{"compound": "tetragonal Ga3BP4", "space_group": "No. 121", "system": "at 12 gigapascals", "method": "GLLB-SC", "directional harmonic mean hole mass ⟨1/mh*⟩⁻¹ [mₑ]": 0.281}
{"compound": "monoclinic SnZrSe2Te2", "space_group": "No. 12", "method": "rVV10", "ΔHf [eV per atom]": -0.61}
{"compound": "triclinic C9Fe3O9Te2", "space_group": "No. 2", "system": "at 0.5 gigapascals", "method": "rVV10", "remark": "doubtful", "directional harmonic mean hole mass ⟨1/mh*⟩⁻¹ [mₑ]": 4.175}
{"compound": "monoclinic Co2Fe2Ni3", "space_group": "No. 8", "method": "r²SCAN", "Fe-site bond length averaged over the 12 nearest neighbours [Å]": 2.498}